Calculated properties

- Ta5W (space group P4/mmm): HISS density of states within about 0.2 eV of the Fermi energy 0.843 states/eV per atom
- tetragonal Zr-Nb-Pd compound Zr4NbPd3 (space group P4/mmm): HSEsol density of states within about 0.2 eV of the Fermi energy 0.814 states/eV per atom
- monoclinic hafnium nickel germanide (Hf4NiGe4) (space group C2/m): optB88-vdW density of states within about 0.4 eV of the Fermi energy 0.443 states/eV per atom
- monoclinic ordered AgGaS0.5Te1.5 (space group C2), phosphorus incorporated on the tellurium sublattice (site 1 of 2), substituted fraction x = 1/12: MACE-MPA-0 (machine-learned potential) substitutional energy 0.7 eV
- Ni7Si (space group Fm-3m), neutral C interstitial, 32-atom cell, Ni-rich: r²SCAN-L (remark: doubtful: it includes the strain energy of another functional's geometry) ΔEf 1.8 eV
- Hf3Te2 (space group I4/mmm), Co substituting for Hf (10-fold site), 1 in 15: DFT-r2SCAN (remark: doubtful: it includes the strain energy of another functional's geometry) substitutional energy 1.0 eV
- monoclinic lutetium indium arsenide (LuIn8As9) (space group Cm), small pair separation: SCAN+rVV10 theoretical largest gap near EF 0.266 eV, theoretical highest occupied to lowest unoccupied eigenvalue gap 0.266 eV
- magnesium carbide (MgC2), film, in (110) orientation,, thickness t ≈ 14 Å: WC E_vac − E_CBM 4.0 eV
- hexagonal Ca-Ag-In compound CaAg2In (space group P63/mmc), (10-10) surface, 8.2 Å thick film: WC vacuum work function 3.0 eV
- ordered chalcopyrite ZnSnP2: DFT-HSE06 theoretical largest gap near EF 1.683 eV, theoretical highest occupied to lowest unoccupied eigenvalue gap 1.683 eV; vs expt.: band gap 1.45 eV (298 K)
- orthorhombic ordered K0.5Li0.5CuCl2 (space group I222), (010) surface, 11.0 Å thick film: DFT-HSE06 mean nearest-neighbor separation 2.302 Å, separation of the film's two opposite outermost atomic planes 10.19 Å, shortest nearest-neighbor distance 2.133 Å
- tetragonal Sr-Ag-Zn-Ga compound Sr2AgZn4Ga3 (space group P-4m2): r²SCAN+rVV10 density of states within about 0.4 eV of the Fermi energy 0.387 states/eV per atom